Calculated properties

- MgHg2Cd2Te5 [I-4m2], ion: Ag, by: interstitial, directions: 1: r2SCAN+rVV10 (on a learned potential's structures, which DFT didn't relax again where its forces were small, with any size correction from that potential's own relaxations) interstitial Ag migration barrier along the lowest-energy path 0.05 eV
- SrPt3Al2 [P6/mmm]: PBEsol ρ 11.19 g/cc, ΔE vs. competing phases -20 meV atom⁻¹, electronic density of states at the Fermi level N(EF) 0.24 per eV per atom
- LaNi2SnSb [P4/nmm]: r2SCAN formation enthalpy -0.71 eV atom⁻¹
- BaPdAs2 [Cmcm], (001) slab: r2SCAN E_surf 0.63 J/m^2
- ZrIrP [Pnma]: r2SCAN rigidity modulus 110 GPa, Young modulus 284 GPa
- PbSc2Se4 [Pnma]: r2SCAN+rVV10 atomic volume 24.4 Å^3/atom
- MgTe [F-43m], (110) surface: HSE06, as a correction to r2SCAN+rVV10 HSE06 depth of the valence band maximum below the vacuum level 6.35 eV, depth of the HSE06 conduction band edge below the vacuum level at the most stable surface 3.03 eV
- Fe3Sb2O4Br4 [Cmce]: r2SCAN+rVV10 maximum local magnetic moment 3.20 Bohr magnetons, magnetisation μ0M 0.00 T, E(lowest non-FM order) − E(FM) -8 meV per magnetic atom